When the gas-phase dissociative ionization e⁻ + Nb(CF3)Cl4 → Nb(CF3)Cl3 + Cl⁺ + 2 e⁻ is calculated with B2GP-PLYP-D3(BJ)//ωB97X-D3(BJ) (remark: not checked against measurements), the thermochemical threshold energy at 0 K is 16.11 eV.

We ran PBE0-D3(BJ)//ωB97X-D3(BJ) on the gas-phase ion-pair formation e⁻ + SePh2 → SePh⁻ + Ph⁺ + e⁻ (remark: not checked against measurements) and found that its thermochemical threshold energy at 0 K is 9.09 eV.

When the gas-phase ion-pair formation e⁻ + W(C2Me2)(CO)5 → W(CO)5⁻ + MeC≡CMe⁺ + e⁻ (C2Me2: 2-butyne) is calculated with B2GP-PLYP-D3(BJ)//ωB97X-D3(BJ) (remark: not checked against measurements), the thermochemical threshold energy at 0 K is 8.64 eV.

We ran CCSD(T)//ωB97X-D3(BJ) on the gas-phase dissociative ionization e⁻ + Ru(dmae) → Ru⁺ + dmae + 2 e⁻ (dmae: 2-dimethylaminoethoxo) (remark: not checked against measurements; a large triples correction; a ground state's spin is unsure; spin-contaminated; an atom's spin-orbit lowering may be too small) and found that its thermochemical threshold energy at 0 K is 10.64 eV.

We ran CCSD(T)//ωB97X-D3(BJ) on the gas-phase dissociative electron attachment e⁻ + YCl2(OiPr) → YCl2 + OiPr⁻ (remark: not checked against measurements) and found that its thermochemical threshold energy at 0 K is 3.43 eV.

When the gas-phase dissociative ionization e⁻ + B(NMe2)2 → B(NMe2) + NMe2⁺ (rearranged) + 2 e⁻ is calculated with r²SCAN-D4//ωB97X-D3(BJ) (remark: not checked against measurements), the thermochemical threshold energy at 0 K is 9.42 eV.

When the gas-phase ion-pair formation e⁻ + SnCl2(NMe2) → SnCl2⁻ + NMe2⁺ (rearranged) + e⁻ is calculated with ωB97M-V//ωB97X-D3(BJ) (remark: not checked against measurements), the thermochemical threshold energy at 0 K is 5.19 eV.

When the gas-phase ion-pair process e⁻ + Mn(NH2)(CO)3 → Mn(CO)3⁺ + NH2⁻ + e⁻ is calculated with CCSD(T)//ωB97X-D3(BJ) (remark: not checked against measurements; some of this molecule's thresholds have a large triples correction), the thermochemical threshold energy at 0 K is 9.66 eV.

When the gas-phase ion-pair formation e⁻ + Mo(vtms)(CO)5 → Mo(CO)5⁻ + SiMe3(vinyl)⁺ + e⁻ (vtms: vinyltrimethylsilane) is calculated with PBE0-D3(BJ)//ωB97X-D3(BJ) (remark: not checked against measurements), the thermochemical threshold energy at 0 K is 8.14 eV.

We ran CCSD(T)//ωB97X-D3(BJ) on the gas-phase dissociative ionization e⁻ + V(NtBu)H3 → VH3 + NtBu⁺ (rearranged) + 2 e⁻ (remark: not checked against measurements; some of this molecule's thresholds have a large triples correction) and found that its thermochemical threshold energy at 0 K is 11.12 eV.

We ran PBE0-D3(BJ)//ωB97X-D3(BJ) on the gas-phase dissociative ionization e⁻ + Rh(iPr-amd)(C2H4) → Rh(C2H4) + iPr-amd⁺ (rearranged) + 2 e⁻ (iPr-amd: N,N'-diisopropylacetamidinato) (remark: not checked against measurements) and found that its thermochemical threshold energy at 0 K is 8.69 eV.

We ran B2GP-PLYP-D3(BJ)//ωB97X-D3(BJ) on the gas-phase dissociative ionization e⁻ + As(OH)(OiPr)2 → As(OH)(OiPr) + OiPr⁺ (rearranged) + 2 e⁻ (remark: not checked against measurements) and found that its thermochemical threshold energy at 0 K is 9.09 eV.

We ran r²SCAN-D4//ωB97X-D3(BJ) on the gas-phase dissociative ionization e⁻ + VCl3(OtBu) → VCl2(OtBu)⁺ + Cl + 2 e⁻ (remark: not checked against measurements) and found that its thermochemical threshold energy at 0 K is 11.28 eV.

We ran CCSD(T)//ωB97X-D3(BJ) on the gas-phase dissociative ionization e⁻ + SiCl2(NMe2)2 → SiCl(NMe2)2 + Cl⁺ + 2 e⁻ (remark: not checked against measurements) and found that its thermochemical threshold energy at 0 K is 17.83 eV.

When the gas-phase dissociative ionization e⁻ + ZrF4(NCMe) → ZrF4 + MeCN⁺ + 2 e⁻ (NCMe: acetonitrile) is calculated with CCSD(T)//ωB97X-D3(BJ) (remark: not checked against measurements), the thermochemical threshold energy at 0 K is 12.91 eV.

We ran ωB97M-V//ωB97X-D3(BJ) on the gas-phase dissociative electron attachment e⁻ + SeMe(NHtBu) → SeMe + NHtBu⁻ (remark: not checked against measurements) and found that its thermochemical threshold energy at 0 K is 1.52 eV.